Calculated properties

Task: estimate the DFT (PBEsol) result for Ta4Co7RuAl4 in P-43m, no. 215.
Answer: ΔE_f -0.48 eV/atom

Task: estimate the MS0 result for TaVO5 in Pnma (remark: doubtful: it includes the strain energy of another functional's geometry).
Answer: ΔE_f -2.75 eV/atom

Q: What does MACE-MPA-0 (machine-learned potential) give for Lu6In2S7O5 in P1, no. 1?
A: The ΔE_f is -2.21 eV/atom.

Q: What does optPBE-vdW give for NbMo2 in I4/mmm?
A: The ΔE_f is -0.12 eV/atom.

Task: estimate the r2SCAN+SOC result for Ga3NPSb in P3m1, no. 156.
Answer: ΔE_f -0.06 eV/atom

Q: What does r2SCAN+rVV10 give for In3AsS3 in Cm, no. 8?
A: The ΔE_f is -0.63 eV/atom.

Q: What does OFR2 give for BeZn3HgTe5 in P1, no. 1 (remark: doubtful: it includes the strain energy of another functional's geometry)?
A: The ΔE_f is -0.40 eV/atom.

Task: estimate the DFT (PBEsol) result for HfCuGa in P-62m, no. 189.
Answer: ΔE_f -0.43 eV/atom

Q: What does hybrid DFT (HSE06) give for CuGe2As3 in Imm2, no. 44 (remark: doubtful: it includes the strain energy of another functional's geometry)?
A: The ΔE_f is -0.08 eV/atom.

Q: What does hybrid DFT (HSE06) give for TiIrZn2 in F-43m, no. 216 (remark: doubtful: it includes the strain energy of another functional's geometry)?
A: The ΔE_f is -0.48 eV/atom.

Task: estimate the vdW-DF2 result for SrGe2I6 in C2/m (remark: doubtful: it includes the strain energy of another functional's geometry).
Answer: ΔE_f -1.09 eV/atom

Task: estimate the DFT (r2SCAN) result for Sr2VInAl2S8 in P-42m.
Answer: ΔE_f -1.54 eV/atom

Q: What does r2SCAN+rVV10 give for Ir5CuAl4 in P4/mmm, no. 123 (remark: doubtful: it includes the strain energy of another functional's geometry)?
A: The ΔE_f is -0.80 eV/atom.

Q: What does DFT (r2SCAN) give for Hf3MnIr2 in P4/mmm, no. 123?
A: The ΔE_f is -0.72 eV/atom.

Q: What does PET-MAD-S 1.6 (machine-learned potential) give for Y4AsP2Sb in Cmmm, no. 65?
A: The ΔE_f is -1.71 eV/atom.

Task: estimate the hybrid DFT (HSE06) result for MgCoZn12 in C2/m, no. 12 (remark: doubtful: it includes the strain energy of another functional's geometry).
Answer: ΔE_f 0.00 eV/atom

Q: What does rVV10 give for W2Sn2Te5S3 in P1, no. 1?
A: The ΔE_f is -0.10 eV/atom.

Q: What does LAK give for Gd2S3-type Y2O3 in Pnma (remark: doubtful: it includes the strain energy of another functional's geometry)?
A: The ΔE_f is -3.81 eV/atom.
Measurements on Y2O3 (Ia-3) find a formation enthalpy of -1906 kJ/mol (298 K).

Q: What does PET-MAD-S 1.6 (machine-learned potential) give for Ba3Ru4Ga4 in I-43m, no. 217?
A: The ΔE_f is -0.29 eV/atom.

Task: estimate the hybrid DFT (HSE06) result for lithium silicofluoride (Li2SiF6) in P321, no. 150.
Answer: ΔE_f -3.28 eV/atom
Measurements on it find a formation enthalpy of -688.9 kcal/mol (298 K).

Task: estimate the hybrid DFT (HSE06) result for Nb3SiN in Cmcm, no. 63 (remark: doubtful: it includes the strain energy of another functional's geometry).
Answer: ΔE_f -0.96 eV/atom

Q: What does hybrid DFT (HSE06) give for Ca4Co3NiO4 in Fmmm, no. 69 (remark: doubtful: it includes the strain energy of another functional's geometry)?
A: The ΔE_f is -1.36 eV/atom.

Q: What does PET-OMat-S+D3(BJ) (machine-learned potential) give for scandium trichloride (ScCl3) in R-3, no. 148?
A: The ΔE_f is -2.42 eV/atom.
In experiments on it, the formation enthalpy is -925.1 kJ/mol (298 K).

Q: What does DFT (r2SCAN) give for Cu4Zn2Ge2S4TeSe3 in P1?
A: The ΔE_f is -0.46 eV/atom.